Simulation summary

* hcp Li (space group P63/mmc): DFT-PBE ρ0λ along c 9.533 10⁻¹⁶ Ω m²
* Nb2TiN3 (space group I4/mmm), using the Hf2TiN3 cell parameters: DFT-PBEsol ρ0λ along c 7.196 10⁻¹⁶ Ω m²
* Ni2RhAl3 (space group P4/mmm), using the Ir2RhAl3 cell parameters: DFT-PBE ρ0λ along c 10.47 10⁻¹⁶ Ω m²
* Zr2Zn (space group I4/mmm): DFT-PBE (remark: doubtful) ρ0λ along c 13.21 10⁻¹⁶ Ω m²
* Ta2TiC3 (space group I4/mmm): DFT-PBEsol ρ0λ along c 8.424 10⁻¹⁶ Ω m²
* Zr2HfC3 (space group P-3m1): DFT-PBE ρ0λ along c 29.83 10⁻¹⁶ Ω m²
* Pt2Ga3 (space group P-3m1), using the Pt2Al3 cell parameters: DFT-PBEsol ρ0λ along c 23.85 10⁻¹⁶ Ω m²
* SrNi2Ge2 (space group I4/mmm): DFT-PBEsol ρ0λ along c 12.26 10⁻¹⁶ Ω m²
* hcp Pb (space group P63/mmc): DFT-PBE ρ0λ along c 8.213 10⁻¹⁶ Ω m²
* TaSe2 (space group P63/mmc), using the TaS2 cell parameters: PBE+D3(BJ) ρ0λ along c 29.61 10⁻¹⁶ Ω m²
* Ni2AlSe2 (space group I4/mmm): DFT-PBE ρ0λ along c 11.20 10⁻¹⁶ Ω m²
* hcp Tl: PBE+D3(BJ) ρ0λ along c 8.902 10⁻¹⁶ Ω m²
* hcp Mg (space group P63/mmc): RPBE ρ0λ along c 9.063 10⁻¹⁶ Ω m²
* HfSnTiN3 (space group P3m1): DFT-PBE ρ0λ along c 1449 10⁻¹⁶ Ω m²
* HfZrC2 (space group R-3m): DFT-PBEsol ρ0λ along c 30.57 10⁻¹⁶ Ω m²
* Pd3In2 (space group R-3m): DFT-PBE ρ0λ along c 10.12 10⁻¹⁶ Ω m²